Computed values

Within r2SCAN on HSE06 geometries, the Nb(Hf)-V(O) associate in monoclinic hafnium oxide (P2_1/c) (charge -3, spin 1, on the O site with 3 Hf at a mean 2.08 Å, about C1 symmetry, nucleus: O with 2 Hf at 1.99 to 2.06 Å and 1 Nb at 2.10 Å, 2.1 Å from the atom with the most spin) (remark: the ground state is unsure; in a test radical the isotropic part was over 25% off the all-electron value) is found to have a ¹⁷O isotropic hyperfine coupling constant of -0.94 MHz and an axial component of the ¹⁷O hyperfine tensor, (A∥ − A_iso)/2 of 1.35 MHz.
The Ti(Zr)-O(i) associate in m-zirconia (charge +1, spin 1/2, about C1 symmetry, nucleus: O with 3 Zr at 2.06 to 2.14 Å and 1 O at 2.27 Å, 2.27 Å from the atom with the most spin) was studied in DFT-HSE06, where its ¹⁷O isotropic hyperfine coupling constant equals -22.8 MHz, its axial component of the ¹⁷O hyperfine tensor, (A∥ − A_iso)/2 equals -21.7 MHz, its ¹⁷O CQ equals -1.19 MHz, its asymmetry parameter η equals 0.60, its net spin within the atom's Voronoi cell equals 0.125 electrons and its local s-channel spin population (PAW-sphere projection) equals 0.004 electrons.
Within DD-PBE0 on HSE06 geometries, the Cl(O)-Y(Al) associate in α-alumina (R-3c) (charge 0, spin 1/2, about C1 symmetry, nucleus: O with 3 Al at 1.80 to 1.91 Å and 1 Y at 2.16 Å, 2.16 Å from the atom with the most spin) (remark: this charge is never the stable one) is found to have a ¹⁷O isotropic hyperfine coupling constant of -2.49 MHz, an axial component of the ¹⁷O hyperfine tensor, (A∥ − A_iso)/2 of -4.58 MHz and a net spin within the atom's Voronoi cell of 0.056 electrons.